DFT results

K3LiSiO4 (P21/c) by DFT (r2SCAN) => 11 component of the elastic stiffness tensor in Voigt notation 74.0 GPa, 12 component of the elastic stiffness tensor in Voigt notation 10.5 GPa, 13 component of the elastic stiffness tensor in Voigt notation 39.1 GPa, 22 component of the elastic stiffness tensor in Voigt notation 82.7 GPa, 23 component of the elastic stiffness tensor in Voigt notation 14.3 GPa, 33 component of the elastic stiffness tensor in Voigt notation 84.9 GPa